Calculated properties

In experiments on ZrI4 (phase not stated), the formation enthalpy is -481.6 kJ/mol, or -0.9983 eV/atom (298 K).
Q: What does PBE give for monoclinic zirconium tetraiodide (ZrI4) in P2/m?
A: The formation energy is -0.88 eV/atom.

As measured, PCl5 (P4/n) has a formation enthalpy of -443.5 kJ/mol (298 K).
Q: What does r2SCAN+D4 give for orthorhombic phosphorus pentachloride (PCl5) in Pbcm?
A: The formation energy is -0.78 eV/atom.